Computed values

PET-OMat-S (machine-learned potential) gives an aluminum atom occupying a germanium lattice site (AlGe) (site 2 of 2) in alpha-germanium nitride (on 1 of 12 sublattice sites) an energy of substitution of -1.5 eV. r2SCAN meta-GGA gives L12 CuNi3 (111) (6.0 Å slab) (remark: doubtful: it includes the strain energy of another functional's geometry) a specific surface energy of 1.9 J m⁻². r2SCAN meta-GGA predicts that Ta3AlC2 MAX phase has a density of states within about 0.4 eV of the Fermi energy of 0.174 states/eV per atom. DFT-LDA gives trigonal NbTaC (11-20) [P3m1, trigonal] (4.7 Å slab) (remark: doubtful: it includes the strain energy of another functional's geometry) a specific surface energy of 3.5 J m⁻². r2SCAN meta-GGA predicts that tetragonal rutile tin dioxide (001) (8.0 Å slab) has a conduction band minimum below the vacuum level of 5.6 eV. As measured, SnO2 (P42/mnm) has an electron affinity of 4.8 eV. DFT (PBE) gives the (10-10) surface of ScAgGe [P-62m] (15.7 Å film) a work function φ of 4.0 eV. PBE+D3(BJ) predicts that a 2D sheet of trigonal InGaSe2 [P-3m1, trigonal] (layer count 2) has a conduction band minimum below the vacuum level of 4.4 eV. r2SCAN meta-GGA gives Cs substituting for Ba in BaScGeH [P-6m2] (1 in 8) a theoretical HOMO-LUMO gap of 0.000 eV.